Calculated properties

[BLYP] TlGaCl₅F [#1]: formation energy referenced to the R-3 phases of TlGaF₆ and TlGaCl₆ = 18.17 meV/atom